First-principles data

BaLaY3Si3O13 in P-1 was studied in Boltzmann equation in the hybrid HSE06, where its relative coherence contribution to the lattice thermal conductivity at 300 K (BTE, HSE06) equals 26.43 %, its lattice thermal conductivity anisotropy ratio κ_max/κ_min at 300 K (BTE, HSE06) equals 1.25, its κL along the lowest-κ direction at 300 K (HSE06, BTE) equals 1.61 W/mK, its mode-averaged phonon linewidth normalized by frequency at 300 K with the HSE06 hybrid functional equals 2.7 % and its mean phonon thermal conductivity at 300 K from Boltzmann transport with the HSE06 hybrid functional equals 1.85 W/mK.

ilmenite-type MgSnO₃ in R3̄ was studied in Boltzmann equation in the hybrid HSE06, where its relative coherence contribution to the lattice thermal conductivity at 300 K (BTE, HSE06) equals 2.32 %, its lattice thermal conductivity anisotropy ratio κ_max/κ_min at 300 K (BTE, HSE06) equals 1.10, its κL along the lowest-κ direction at 300 K (HSE06, BTE) equals 12.06 W/mK, its HSE06 mean relative line width of the phonon modes at 300 K from the Peierls-Boltzmann equation equals 1.35 %, its mean phonon thermal conductivity at 300 K from Boltzmann transport with the HSE06 hybrid functional equals 12.86 W/mK and its isotropically averaged κph for 20 nm grains at 300 K at the HSE06 level equals 4 W/mK. As measured, MgSnO3 (phase not stated) has a thermal conductivity of 0.0808 W/(cm K) (321.7 K, bulk density 5.18 g/cm3, water absorption 0.26%).